Computed values

Crystal  Space group  Method  Result
C₁₆H₁₀HgN₄S₄  C2  r²SCAN+rVV10  electrons per atom (filled shells, H 1s) 0.7; band centre from the valence band top (filled shells, H 1s) -5.57 eV; electrons per atom (filled shells, S 3p) 3.9; band centre from the valence band top (filled shells, S 3p) -3.12 eV
TaRb₂CsPo₄  I-42m  r²SCAN+rVV10  electrons per atom (filled shells, Cs 5p) 6.0; band centre from the valence band top (filled shells, Cs 5p) -8.65 eV; electrons per atom (filled shells, Rb 4p) 6.0; band centre from the valence band top (filled shells, Rb 4p) -11.27 eV; electrons per atom (filled shells, Ta 5d) 3.7; band centre from the valence band top (filled shells, Ta 5d) -1.75 eV
La2CuTiO6  P21/c  r²SCAN+U  electrons per atom (filled shells, Ti 3d) 1.9; band centre from the valence band top (filled shells, Ti 3d) -3.41 eV; electrons per atom (filled shells, O 2p) 4.9; band centre from the valence band top (filled shells, O 2p) -2.51 eV
Tc(CO)₃(OH)·H₂O  I-4  r²SCAN+rVV10  electrons per atom (filled shells, Tc 4d) 5.8; band centre from the valence band top (filled shells, Tc 4d) -1.94 eV; electrons per atom (filled shells, H 1s) 0.3; band centre from the valence band top (filled shells, H 1s) -7.35 eV; electrons per atom (filled shells, C 2p) 2.1; band centre from the valence band top (filled shells, C 2p) -5.35 eV
LaPoCl  P4/nmm  r²SCAN+rVV10  electrons per atom (filled shells, La 5d) 1.7; electrons per atom (filled shells, La 4f) 0.2; band centre from the valence band top (filled shells, La 4f) -1.91 eV; electrons per atom (filled shells, Po 6p) 4.5; band centre from the valence band top (filled shells, Po 6p) -1.73 eV; electrons per atom (filled shells, Cl 3p) 5.3
CoZrLa  P4/nmm  DFT-r2SCAN  electrons per atom (filled shells, Co 3d) 7.9; band centre from the Fermi level (filled shells, Co 3d) -1.71 eV
Ba2AgAl4Ge3  P-4m2  DFT-r2SCAN  electrons per atom (filled shells, Ge 4s) 1.4; band centre from the Fermi level (filled shells, Ge 4s) -9.04 eV; electrons per atom (filled shells, Ge 4p) 3.2; band centre from the Fermi level (filled shells, Ge 4p) -3.54 eV
ZnP  Pbca  DFT-r2SCAN  electrons per atom (filled shells, Zn 3d) 10; band centre from the valence band top (filled shells, Zn 3d) -7.50 eV; electrons per atom (filled shells, P 3p) 4.2; band centre from the valence band top (filled shells, P 3p) -3.72 eV
InZn₅Sc₂  Cmcm  DFT-r2SCAN  electrons per atom (filled shells, Sc 3d) 2.1; band centre from the Fermi level (filled shells, Sc 3d) -1.48 eV; electrons per atom (filled shells, Zn 3d) 10; band centre from the Fermi level (filled shells, Zn 3d) -7.46 eV; electrons per atom (filled shells, In 5s) 1.4; band centre from the Fermi level (filled shells, In 5s) -6.03 eV
PuBrCl  P3m1  r²SCAN+rVV10  electrons per atom (filled shells, Pu 6d) 1.7; electrons per atom (filled shells, Pu 5f) 5.7; band centre from the Fermi level (filled shells, Pu 5f) -1.17 eV; electrons per atom (filled shells, Br 4p) 5.1; band centre from the Fermi level (filled shells, Br 4p) -4.78 eV; electrons per atom (filled shells, Cl 3p) 5.2
LiZnN  F-43m  DFT-r2SCAN  electrons per atom (filled shells, Zn 3d) 10; band centre from the valence band top (filled shells, Zn 3d) -6.34 eV; electrons per atom (filled shells, N 2p) 4.9; band centre from the valence band top (filled shells, N 2p) -2.84 eV
IrRuBa₃LiO₉  P6₃mc  DFT-r2SCAN  electrons per atom (filled shells, O 2p) 5.0; band centre from the valence band top (filled shells, O 2p) -3.04 eV
RbCeAgS3  Cmcm  r²SCAN+rVV10  electrons per atom (filled shells, Rb 4p) 6.0; band centre from the valence band top (filled shells, Rb 4p) -10.11 eV; electrons per atom (filled shells, Ag 4d) 9.8; band centre from the valence band top (filled shells, Ag 4d) -3.54 eV; electrons per atom (filled shells, Ce 5d) 2.2; electrons per atom (filled shells, Ce 4f) 1.0
iron(III) molybdate  P-1  r²SCAN+U  electrons per atom (filled shells, Fe 3d) 5.6; band centre from the valence band top (filled shells, Fe 3d) -5.56 eV; electrons per atom (filled shells, Mo 4d) 3.3; band centre from the valence band top (filled shells, Mo 4d) -3.80 eV; electrons per atom (filled shells, O 2p) 4.8; band centre from the valence band top (filled shells, O 2p) -2.29 eV
BaP₂  C2/m  r²SCAN+rVV10  electrons per atom (filled shells, Ba 5p) 6.0; band centre from the valence band top (filled shells, Ba 5p) -13.33 eV; electrons per atom (filled shells, P 3p) 4.0; band centre from the valence band top (filled shells, P 3p) -2.93 eV
Zr₄HfSc₇  P2/m  DFT-r2SCAN  electrons per atom (filled shells, Sc 3d) 1.8; band centre from the Fermi level (filled shells, Sc 3d) -0.93 eV; electrons per atom (filled shells, Hf 5d) 3.0; band centre from the Fermi level (filled shells, Hf 5d) -1.19 eV; electrons per atom (filled shells, Zr 4d) 3.3; band centre from the Fermi level (filled shells, Zr 4d) -1.20 eV
BiCa₄AsI₂  P2/m  r²SCAN+rVV10  electrons per atom (filled shells, Bi 6s) 1.8; band centre from the valence band top (filled shells, Bi 6s) -9.80 eV; electrons per atom (filled shells, Bi 6p) 5.0; band centre from the valence band top (filled shells, Bi 6p) -1.07 eV; electrons per atom (filled shells, As 4s) 1.8; band centre from the valence band top (filled shells, As 4s) -9.61 eV
AgCu₃  C2/m  DFT-r2SCAN  electrons per atom (filled shells, Cu 3d) 9.8; band centre from the Fermi level (filled shells, Cu 3d) -2.84 eV; electrons per atom (filled shells, Ag 4d) 9.8; band centre from the Fermi level (filled shells, Ag 4d) -5.13 eV
HfIrPdIn  F-43m  DFT-r2SCAN  electrons per atom (filled shells, Hf 5d) 2.9; band centre from the Fermi level (filled shells, Hf 5d) -3.30 eV; electrons per atom (filled shells, Ir 5d) 8.1; band centre from the Fermi level (filled shells, Ir 5d) -2.98 eV; electrons per atom (filled shells, Pd 4d) 9.3; band centre from the Fermi level (filled shells, Pd 4d) -3.80 eV
Pt₂Ni₃Co₂  C2/m  DFT-r2SCAN  electrons per atom (filled shells, Co 3d) 7.7; band centre from the Fermi level (filled shells, Co 3d) -2.86 eV; electrons per atom (filled shells, Ni 3d) 8.8; band centre from the Fermi level (filled shells, Ni 3d) -2.18 eV; electrons per atom (filled shells, Pt 5d) 9.0; band centre from the Fermi level (filled shells, Pt 5d) -4.07 eV
ReRbO₃S  P2₁/c  DFT-r2SCAN  electrons per atom (filled shells, S 3p) 4.5; band centre from the valence band top (filled shells, S 3p) -0.99 eV
CsLiN2H4S2O6  P-1  DFT-r2SCAN  electrons per atom (filled shells, Cs 5p) 6.0; band centre from the valence band top (filled shells, Cs 5p) -5.64 eV; electrons per atom (filled shells, N 2p) 4.3; band centre from the valence band top (filled shells, N 2p) -4.11 eV; electrons per atom (filled shells, H 1s) 0.5; band centre from the valence band top (filled shells, H 1s) -6.73 eV
titanium iodate  P-1  DFT-r2SCAN  electrons per atom (filled shells, Ti 3d) 1.9; band centre from the valence band top (filled shells, Ti 3d) -3.45 eV; electrons per atom (filled shells, I 5p) 2.2; band centre from the valence band top (filled shells, I 5p) -5.02 eV; electrons per atom (filled shells, O 2p) 4.9; band centre from the valence band top (filled shells, O 2p) -2.26 eV
UNi4In  F-43m  DFT-r2SCAN  electrons per atom (filled shells, U 6d) 3.4; band centre from the Fermi level (filled shells, U 6d) -3.38 eV; electrons per atom (filled shells, U 5f) 2.9; band centre from the Fermi level (filled shells, U 5f) -0.95 eV; electrons per atom (filled shells, Ni 3d) 8.8; band centre from the Fermi level (filled shells, Ni 3d) -2.02 eV
CuPdSrSbAs  P4/nmm  DFT-r2SCAN  electrons per atom (filled shells, Pd 4d) 9.3; band centre from the Fermi level (filled shells, Pd 4d) -3.63 eV; electrons per atom (filled shells, Cu 3d) 9.8; band centre from the Fermi level (filled shells, Cu 3d) -3.01 eV; electrons per atom (filled shells, Sb 5s) 1.7; band centre from the Fermi level (filled shells, Sb 5s) -9.73 eV
AlScSr₂Te₅  Cmc2₁  r²SCAN+rVV10  electrons per atom (filled shells, Sc 3d) 1.6; band centre from the valence band top (filled shells, Sc 3d) -1.97 eV; electrons per atom (filled shells, Al 3p) 1.9; electrons per atom (filled shells, Te 5s) 1.8; band centre from the valence band top (filled shells, Te 5s) -10.49 eV; electrons per atom (filled shells, Te 5p) 4.9
Sn₃AlIn₂Au₄  P3m1  DFT-r2SCAN  electrons per atom (filled shells, Al 3p) 2.0; band centre from the Fermi level (filled shells, Al 3p) -3.89 eV; electrons per atom (filled shells, Sn 5s) 1.6; band centre from the Fermi level (filled shells, Sn 5s) -7.09 eV; electrons per atom (filled shells, Sn 5p) 2.6; band centre from the Fermi level (filled shells, Sn 5p) -3.50 eV
AlZnMg₁₄  P4/mmm  DFT-r2SCAN  electrons per atom (filled shells, Zn 3d) 10; band centre from the Fermi level (filled shells, Zn 3d) -7.39 eV; electrons per atom (filled shells, Al 3p) 3.7; band centre from the Fermi level (filled shells, Al 3p) -2.58 eV
Os₂Gd₃O₁₀  P-1  DFT-r2SCAN  electrons per atom (filled shells, Gd 5d) 1.1; band centre from the Fermi level (filled shells, Gd 5d) -4.23 eV; electrons per atom (filled shells, Gd 4f) 7.1; band centre from the Fermi level (filled shells, Gd 4f) -3.89 eV; electrons per atom (filled shells, Os 5d) 5.2; band centre from the Fermi level (filled shells, Os 5d) -5.58 eV
Y3Ga4Ge2  P-62m  DFT-r2SCAN  electrons per atom (filled shells, Ge 4s) 1.3; band centre from the Fermi level (filled shells, Ge 4s) -9.05 eV; electrons per atom (filled shells, Ge 4p) 2.9; band centre from the Fermi level (filled shells, Ge 4p) -3.11 eV
copper zinc tin sulphide  Pmn2₁  DFT-r2SCAN  electrons per atom (filled shells, Sn 5p) 2.0; electrons per atom (filled shells, S 3p) 4.9; band centre from the valence band top (filled shells, S 3p) -4.21 eV
UPb₂K₂S₆  C2/m  r²SCAN+rVV10  electrons per atom (filled shells, K 3p) 6.0; band centre from the valence band top (filled shells, K 3p) -13.08 eV; electrons per atom (filled shells, Pb 6s) 1.9; band centre from the valence band top (filled shells, Pb 6s) -6.25 eV; electrons per atom (filled shells, Pb 6p) 1.5; electrons per atom (filled shells, U 6d) 2.9